We ran r²SCAN+rVV10 on triclinic C7H9LiO9S [P-1] and found that its hole effective mass along a is 1.2 m0. When cubic Ir1 Nb2 Zr1 [F-43m] is calculated with r2SCAN meta-GGA, the average Bader charge of Zr is 1.34 e, the average Bader charge of Nb is 0.40 e and the average Bader charge of Ir is -2.15 e. When PbSn2Se2S [Fmm2] is calculated with r²SCAN+rVV10, the conduction-band effective mass along b is 0.15 m0, the electron effective mass along [100] is 0.16 m0 and the effective electron mass in the c direction is 0.17 m0. When Np2ClF6 [Immm] is calculated with r²SCAN+U, the ε_1 at 633 nm is 3.0 and the imaginary part of the dielectric constant at a wavelength of 633 nm is 0.06. We ran r2SCAN meta-GGA on orthorhombic Co5 Rh1 W2 [Amm2] and found that its E_form is 0.05 eV atom⁻¹. When Zr4IrPd [P4/mcc] is calculated with r2SCAN meta-GGA, the first-neighbor distance r(Pd–Pd) is 2.79 Å and the nearest-neighbour Zr–Ir distance is 2.79 Å. When hexagonal Mg3 Pd1 Pt2 Sc3 [P-62m] is calculated with r2SCAN meta-GGA, the average Bader volume of Sc is 12.1 Å3, the average Bader volume of Mg is 6.6 Å3, the average Bader volume of Pd is 39.2 Å3 and the average Bader volume of Pt is 37.4 Å3. When orthorhombic Ba1 Er2 Ni1 O5 [Immm] is calculated with r²SCAN+U, the Ba 5p electron count per atom (filled states) is 5.9, the normalized first moment of the occupied Ba 5p projected density of states about the VBM is -11.85 eV, the Er 5d electron count per atom (filled states) is 1.3, the normalized first moment of the occupied Er 5d projected density of states about the VBM is -3.20 eV, the Ni 3d electron count per atom (filled states) is 8.2 and the normalized first moment of the occupied Ni 3d projected density of states about the VBM is -2.94 eV. When orthorhombic Al2 Au10 La1 [Fmmm] is calculated with r2SCAN meta-GGA, the average Bader charge of La is 1.81 e, the average Bader charge of Au is -0.59 e and the average Bader charge of Al is 2.03 e. When palmierite-type strontium phosphate is calculated with r2SCAN meta-GGA, the ΔE(VB1–VB2) is 0.00 eV. We ran r²SCAN+U on rhombohedral Mn6 O12 Sb1 [R-3] and found that its DOS at the Fermi level is 0.20 per eV per atom. When tetragonal Cl4 K1 Mg1 Rb1 [I4mm] is calculated with r²SCAN+rVV10, the average Bader volume of Rb is 27.4 Å3, the average Bader volume of K is 22.4 Å3, the average Bader volume of Mg is 5.3 Å3 and the average Bader volume of Cl is 33.1 Å3.